{"formula": "β-AlIn₀.₅Ga₀.₅O₃/β-Al₁.₅In₀.₅O₃ heterojunction on β-Ga₂O₃(2̄01)", "xc": "a dielectric-dependent hybrid+SOC", "remark": "this method failed a lab check: barrier for holes", "valence band offset Ev(β-AlIn₀.₅Ga₀.₅O₃) − Ev(β-Al₁.₅In₀.₅O₃) [eV]": 0.269}
{"formula": "β-Al₁.₅In₀.₅O₃/β-Al₀.₅In₀.₅GaO₃ heterojunction on β-Ga₂O₃(001)", "xc": "a dielectric-dependent hybrid+SOC", "remark": "this method failed a lab check: barrier for holes", "valence band offset Ev(β-Al₁.₅In₀.₅O₃) − Ev(β-Al₀.₅In₀.₅GaO₃) [eV]": -0.472}
{"formula": "K₀.₅Na₀.₅Ta₀.₅Nb₀.₅O₃/Y₀.₅Bi₀.₅ScO₃ heterojunction on SrTiO₃(001)", "xc": "a dielectric-dependent hybrid+SOC", "valence band offset Ev(K₀.₅Na₀.₅Ta₀.₅Nb₀.₅O₃) − Ev(Y₀.₅Bi₀.₅ScO₃) [eV]": -1.09, "calculated energy gap of K₀.₅Na₀.₅Ta₀.₅Nb₀.₅O₃ [eV]": 3.52, "calculated energy gap of Y₀.₅Bi₀.₅ScO₃ [eV]": 4.16}
{"formula": "GaSb/Zn0.25Cd0.625Mg0.125Se on GaSb(110)", "xc": "HSE06+SOC", "valence band offset Ev(GaSb) − Ev(Zn₀.₂₅Cd₀.₆₂₅Mg₀.₁₂₅Se) [eV]": 1.58, "calculated energy gap of GaSb [eV]": 0.593, "calculated energy gap of Zn₀.₂₅Cd₀.₆₂₅Mg₀.₁₂₅Se [eV]": 1.59}
{"formula": "β-Al₀.₇₅Ga₁.₂₅O₃/β-Al₁.₂₅In₀.₂₅Ga₀.₅O₃ heterojunction on β-Ga₂O₃(010)", "xc": "a dielectric-dependent hybrid+SOC", "remark": "this method failed a lab check: barrier for holes", "valence band offset Ev(β-Al₀.₇₅Ga₁.₂₅O₃) − Ev(β-Al₁.₂₅In₀.₂₅Ga₀.₅O₃) [eV]": 0.148}
{"formula": "Al₀.₇₅Ga₀.₂₅N/Al₀.₈₁₂₅Ga₀.₁₈₇₅N heterojunction on GaN(0001)", "xc": "HSE06+SOC", "remark": "this method failed a lab check: barrier for holes", "valence band offset Ev(Al₀.₇₅Ga₀.₂₅N) − Ev(Al₀.₈₁₂₅Ga₀.₁₈₇₅N) [eV]": 0.0246}
{"formula": "β-AlIn₀.₂₅Ga₀.₇₅O₃/β-Al₀.₅In₀.₂₅Ga₁.₂₅O₃ heterojunction on β-Ga₂O₃(010)", "xc": "a dielectric-dependent hybrid+SOC", "remark": "this method failed a lab check: barrier for holes", "valence band offset Ev(β-AlIn₀.₂₅Ga₀.₇₅O₃) − Ev(β-Al₀.₅In₀.₂₅Ga₁.₂₅O₃) [eV]": -0.165}
{"formula": "In₀.₂₅Ga₀.₇₅As₀.₁₈₇₅Sb₀.₈₁₂₅/In₀.₃₇₅Al₀.₂₅Ga₀.₃₇₅As₀.₂₅Sb₀.₇₅ heterojunction on GaSb(001)", "xc": "HSE06+SOC", "valence band offset Ev(In₀.₂₅Ga₀.₇₅As₀.₁₈₇₅Sb₀.₈₁₂₅) − Ev(In₀.₃₇₅Al₀.₂₅Ga₀.₃₇₅As₀.₂₅Sb₀.₇₅) [eV]": 0.118, "calculated energy gap of In₀.₂₅Ga₀.₇₅As₀.₁₈₇₅Sb₀.₈₁₂₅ [eV]": 0.335}
{"formula": "LaInO₃/SrZrO₃ heterojunction on BaSn₀.₅Ti₀.₅O₃(001)", "xc": "a dielectric-dependent hybrid+SOC", "valence band offset Ev(LaInO₃) − Ev(SrZrO₃) [eV]": 0.691, "calculated energy gap of LaInO₃ [eV]": 4.87, "calculated energy gap of SrZrO₃ [eV]": 5.91}
{"formula": "LaScO₃/Y₀.₅Bi₀.₅Al₀.₂₅Sc₀.₇₅O₃ heterojunction on GdScO₃(001)", "xc": "a dielectric-dependent hybrid+SOC", "valence band offset Ev(LaScO₃) − Ev(Y₀.₅Bi₀.₅Al₀.₂₅Sc₀.₇₅O₃) [eV]": -0.972, "calculated energy gap of LaScO₃ [eV]": 6.21, "calculated energy gap of Y₀.₅Bi₀.₅Al₀.₂₅Sc₀.₇₅O₃ [eV]": 4.06}
{"formula": "PbHfO₃/LaScO₃ heterojunction on PbHfO₃(001)", "xc": "a dielectric-dependent hybrid+SOC", "valence band offset Ev(PbHfO₃) − Ev(LaScO₃) [eV]": 0.811, "calculated energy gap of PbHfO₃ [eV]": 3.48, "calculated energy gap of LaScO₃ [eV]": 6.09}
{"formula": "CdS₀.₅₆₂₅Te₀.₄₃₇₅/GaSb heterojunction on GaSb(110)", "xc": "HSE06+SOC", "valence band offset Ev(CdS₀.₅₆₂₅Te₀.₄₃₇₅) − Ev(GaSb) [eV]": -1.16, "calculated energy gap of CdS₀.₅₆₂₅Te₀.₄₃₇₅ [eV]": 1.32, "calculated energy gap of GaSb [eV]": 0.593}